Computed values

r²SCAN+D3(BJ) gives a 2D form of tetragonal MnFeS₂ in #115 (2 ML) a mean density of states in a window of roughly ±0.2 eV centred on E_F of 0.892 states/eV per atom, a degree of spin polarisation around E_F of -3.36 % and a highest spin moment of any atom of 3.632 μB.

DFT-LDA predicts that the W_Hf defect (site 1 of 3) in rhombohedral Hf₃VN₄ in #166 (W doping level: 5.56%) has a mean density of states in a window of roughly ±0.4 eV centred on E_F of 0.417 states/eV per atom.

GAM predicts that Br substituting for Se (site 6 of 7) in Sn3GeSSe7 in P3m1 (1 in 21) (remark: doubtful: it includes the strain energy of another functional's geometry) has a substitution energy of -0.49 eV.

N12 gives the Sc_Bi× defect in a sheet of ScBiTe₃ (supercell of 35 atoms) (remark: doubtful) an IP of 5.54 eV.

r²SCAN predicts that the trigonal Ni₃Cu₂Al(0001) surface in #164 (6.2 Å slab) has a specific surface energy of 2.11 J m⁻².

DFT-LDA predicts that the (101) surface of ScTi2Ga4 in I4/mmm (4.2 Å film) has a mean density of states in a window of roughly ±0.2 eV centred on E_F of 1.698 states/eV per atom.

mBJ predicts that monoclinic Cd₄ZnSTe₄ in #8 has a computed largest spacing between adjacent energy levels near the Fermi level of 1.729 eV and a computed gap between the highest occupied and lowest unoccupied levels of 1.729 eV.

HSE gives the hexagonal Y₄ZnC₂Bi(11-20) surface in #187 (9.1 Å slab) a vacuum work function of 2.86 eV.

GGA-PBEsol gives cubic Ba₆ZrO₈ in #225 a computed band-gap energy of 2.67 eV.

r²SCAN predicts that the As_P defect in monoclinic GaAl₂PSb₂ in #8 (site fraction 1/6) has a substitution energy of 0.10 eV.

r²SCAN predicts that the (110) surface of Y5Ru4Ni in P4/mmm (7.1 Å film) has a mean density of states in a window of roughly ±0.2 eV centred on E_F of 1.034 states/eV per atom.

r²SCAN predicts that tetragonal Ca₃MgAg₂ in #123 has a mean density of states in a window of roughly ±0.2 eV centred on E_F of 0.776 states/eV per atom.

r²SCAN gives the Co_Pt defect (site 1 of 4) in tetragonal Pt₉ZnIn₂ in #123 (site fraction 1/18) a mean density of states in a window of roughly ±0.4 eV centred on E_F of 0.647 states/eV per atom, a degree of spin polarisation around E_F of 0.97 %, a total spin magnetic moment of the cell of 1.913 μB and a highest spin moment of any atom of 2.101 μB.

GGA-PBEsol predicts that the monoclinic VAu(100) surface in #11 (10.9 Å slab) has a vacuum work function of 4.39 eV.

r²SCAN gives the Sc_Mg× defect in tetragonal Mg₂Y₃Sc in #123 (supercell of 54 atoms) (remark: doubtful: the result may have an error that comes from the set-up or the analysis) an average displacement of first-nearest-neighbor atoms away from the defect site of -0.021 Å.

r²SCAN+SOC predicts that the (100) surface of CaPt2AlSi in P4/nmm (4.1 Å film) (remark: doubtful) has a mean density of states in a window of roughly ±0.2 eV centred on E_F of 0.351 states/eV per atom.

DFT-LDA gives the (110) surface of rock-salt GaTe in Fm-3m (8.2 Å film) (remark: doubtful) a vacuum work function of 4.88 eV.

r²SCAN+D3(BJ)-ATM predicts that the S_N defect (site 4 of 6) in monoclinic AlB₂N₃ in #6 (site fraction 1/36) (remark: doubtful: the cell isn't fully relaxed) has a computed largest spacing between adjacent energy levels near the Fermi level of 2.992 eV and a computed gap between the highest occupied and lowest unoccupied levels of 0.000 eV.

GGA-PBEsol predicts that the V_Au× defect in tetragonal AuCu₃Zn₄ in #123 (supercell of 32 atoms) has a mean density of states in a window of roughly ±0.4 eV centred on E_F of 0.263 states/eV per atom.

HSE03 gives the hexagonal YCuPb(10-10) surface in #186 (3.9 Å slab) a computed band-gap energy of 0.00 eV.

WC predicts that the V_Al× defect in tetragonal Y₃Au₂Al in #123 (24 atoms per supercell, pure elements as reference) (remark: doubtful: it includes the strain energy of another functional's geometry) has a formation enthalpy of 1.65 eV.

GGA-PBEsol gives tetragonal Rh₃NiAl₄ in #123 a mean density of states in a window of roughly ±0.4 eV centred on E_F of 0.364 states/eV per atom.

r²SCAN+SOC gives the orthorhombic LaY₄P₅(001) surface in #71 (10.0 Å slab) a vacuum work function of 3.71 eV.

GGA-PBEsol gives the Bi_Sb defect (next to 4 In) in monoclinic In₅AlP₃Sb₃ in #8 (site fraction 1/9) a substitution energy of 0.41 eV.